{"formula": "zincblende GaBi", "sg": "#216", "case": "neutral gallium-on-bismuth antisite defect (Ga_{Bi}), 32-atom cell, Ga-rich", "xc": "PBE", "defect formation energy [eV]": 0.48}
{"formula": "WTe2", "case": "neutral W vacancy in a sheet, 36-atom cell, W-rich", "xc": "PET-OMAD-S (machine-learned potential)", "defect formation energy [eV]": 1.91}
{"formula": "Sn4SSe7", "sg": "Pm", "case": "neutral S-on-Sn antisite (site 3 of 4), 24-atom cell, from the pure elements", "xc": "LDA", "defect formation energy [eV]": 1.84}
{"formula": "alpha-quartz SiO₂", "case": "neutral missing oxygen atom (v_{O}), 27-atom cell, O-rich", "xc": "PBEsol", "defect formation energy [eV]": 5.42}
{"formula": "antifluorite Mg₂Sn", "sg": "#225", "case": "neutral missing tin atom (v_{Sn}), 24-atom cell, Mg-rich", "xc": "LDA", "defect formation energy [eV]": 1.57}
{"formula": "In4Sb3P", "sg": "P-43m", "case": "neutral In-on-Sb antisite, 32-atom cell, from the pure elements", "xc": "PBEsol", "remark": "doubtful", "defect formation energy [eV]": 1.07}
{"formula": "Cd₂ZnSTe₂", "sg": "#156", "case": "neutral cadmium-on-zinc antisite defect (Cd_{Zn}), 24-atom cell, from the pure elements", "xc": "PBEsol", "defect formation energy [eV]": 0.12}
{"formula": "TaNb₃N₄ (tantalum niobium nitride)", "sg": "#25", "case": "neutral missing niobium atom (v_{Nb}) (site 2 of 3), 32-atom cell, from the pure elements", "xc": "PBEsol", "defect formation energy [eV]": 2.12}
{"formula": "Sn₂Si₄C₅Ge", "sg": "#8", "case": "neutral carbon interstitial (Cᵢ), 36-atom cell, from the pure elements", "xc": "LDA", "remark": "doubtful: it includes the strain energy of another functional's geometry", "defect formation energy [eV]": 3.54}
{"formula": "HfZr₂TiO₈ (hafnium zirconium titanium oxide)", "sg": "#82", "case": "neutral titanium interstitial (Tiᵢ), 24-atom cell, from the pure elements", "xc": "PBEsol", "defect formation energy [eV]": 1.02}
{"formula": "TiPtSi (titanium platinum silicide)", "sg": "#62", "case": "neutral platinum-on-silicon antisite defect (Pt_{Si}), 24-atom cell, from the pure elements", "xc": "PET-OMat-S (machine-learned potential)", "defect formation energy [eV]": 1.41}
{"formula": "Zr₄C₃N", "sg": "#221", "case": "neutral missing zirconium atom (v_{Zr}) (next to 6 C), 32-atom cell, from the pure elements", "xc": "PBE", "defect formation energy [eV]": 8.15}
{"formula": "KFeSe₂ (potassium iron selenide)", "sg": "#5", "case": "neutral missing iron atom (v_{Fe}), 32-atom cell, from the pure elements", "xc": "SevenNet-l3i5 (machine-learned potential)", "defect formation energy [eV]": 1.30}
{"formula": "NdRh2Si2", "sg": "I4/mmm", "case": "neutral Nd-on-Rh antisite, 25-atom cell, from the pure elements", "xc": "r²SCAN", "remark": "doubtful: it includes the strain energy of another functional's geometry", "defect formation energy [eV]": 4.52}
{"formula": "HfSi5N8", "sg": "I-4", "case": "neutral Si vacancy (site 2 of 2), 28-atom cell, from the pure elements", "xc": "TPSS", "remark": "doubtful: it includes the strain energy of another functional's geometry", "defect formation energy [eV]": 7.83}
{"formula": "Ti₂CN", "sg": "#123", "case": "neutral missing nitrogen atom (v_{N}), 32-atom cell, from the pure elements", "xc": "PET-OMat-S (machine-learned potential)", "defect formation energy [eV]": 2.80}